DFT results

monoclinic NaBaBO3 in C2/m by r2SCAN -> effective electron mass at 4° to the ab-plane normal 0.37 mₑ, electron m* at 4° relative to the a axis 0.75 mₑ, conduction-band effective mass along b 0.91 mₑ
monoclinic Mg8Pt2Ga in C2/m by r2SCAN -> n(Pt 5d) per atom summed over filled states 9.5, mean energy of the filled platinum 5d states measured from the Fermi level -3.46 eV, n(Ga 4s) per atom summed over filled states 1.7, mean energy of the filled gallium 4s states measured from the Fermi level -6.32 eV, n(Ga 4p) per atom summed over filled states 3.9, mean energy of the filled gallium 4p states measured from the Fermi level -2.31 eV
triclinic YbPt(CO3)2 in P-1 by r2SCAN -> site-resolved magnetic moment (Yb) 0.29 μ_B, site-resolved magnetic moment (Pt) -0.17 μ_B
triclinic KMnAs2O7 in P-1 by r2SCAN+U -> calculated minimum direct energy gap 1.77 eV
trigonal Y2CmN3 in P-3m1 by r2SCAN -> spin-orbit-corrected formation energy per atom -1.822 eV per atom, density of states at the Fermi level with spin-orbit coupling 0.04 per eV per atom
orthorhombic SrIrIn4 in Cmcm by r2SCAN -> (ρλ)_max (worst transport axis) 24.3 ×10⁻¹⁶ Ω m²
tetragonal EuBr2 in P4/n by r2SCAN+rVV10 -> rigidity modulus 15.9 GPa, modulus of elasticity 40.5 GPa, lateral contraction ratio ν 0.27, density ρ 5.65 g/cm³, bulk modulus B 29.2 GPa, universal elastic anisotropy index 0.15 [measured: density = 5.44 g/cm³]
tetragonal Ag2In5 in I4/mmm by r2SCAN -> average Bader charge of Ag -0.18 e, average Bader charge of In 0.07 e
orthorhombic LaCu2SnN in Cmcm by r2SCAN -> reflectance (λ = 450 nm) 42 %, reflectance (λ = 550 nm) 45 %, reflectance (λ = 633 nm) 46 %, reflectance (λ = 650 nm) 45 %
PtZr6N4 in Cmcm by r2SCAN -> unscreened Drude plasma frequency ħω_p 3.51 eV, minimum unscreened ħω_p over polarizations 2.39 eV, position of the lowest plasmon resonance 15.11 eV, −Re(ε)/Im(ε) at a wavelength of 633 nm 0.34, solar absorptivity of the opaque material 38 %, T_lum (film thickness 10 nm) 29 %
cubic LaPd7O12 in Im-3 by r2SCAN -> electronic density of states at the Fermi level N(EF) 0.40 per eV per atom
cubic Y4Pd12Si in Im-3m by r2SCAN -> wavelength of the reflectance dip 690 nm, reflectance at the dip 50 %
C10H6CoN6NaO8 in P-1 by r2SCAN+rVV10 -> bulk elastic modulus 25 GPa
tetragonal Pd5SbP in P4/mmm by r2SCAN -> Drude plasma frequency 4.57 eV, root-mean-square Fermi velocity 4.45 ×10⁵ m/s, ρλ 12.7 ×10⁻¹⁶ Ω m²
trigonal InAlRuO6 in P-31c by r2SCAN -> elastic modulus c11 339 GPa, elastic modulus c12 147 GPa, elastic modulus c13 124 GPa, elastic modulus c33 220 GPa, elastic modulus c44 81.5 GPa, elastic modulus c15 7.1 GPa
tetragonal BaIr2BP in I4mm by r2SCAN -> NN Ir–B separation 2.14 Å, NN Ir–P separation 2.34 Å, NN Ba–P separation 3.31 Å